Task: estimate the SevenNet-l3i5+D3(BJ) (machine-learned potential) result for Ba2ZrSnO6 [Fm-3m].
Answer: volume 14.8 Å³/atom

Q: What does PET-OMat-S+D3(BJ) (machine-learned potential) give for gamma-Si3N4 [Fd-3m] (+2.4% biaxial strain in the (001) plane, other dimensions held)?
A: The energy relative to the unstrained cell is 20.87 meV/atom and the mean in-plane stress, positive in tension is 15.68 GPa.

Task: estimate the PET-OMat-S (machine-learned potential) result for rhombohedral Pb₃Ge₃WO₁₂ [R3, rhombohedral] (+1% (0001) biaxial strain).
Answer: volume 18.4 Å³/atom

Q: What does PBE+D3(BJ) give for trigonal VPtSSe₃ [P3m1, trigonal]?
A: The lattice constant a is 3.581 Å, the lattice constant c is 10.48 Å, the density is 7.350 g/cm³, the mean distance to the nearest neighbour is 2.470 Å, the shortest distance from Pt to its first shell of neighbours is 2.487 Å and the longest distance from Pt to its first shell of neighbours is 2.493 Å.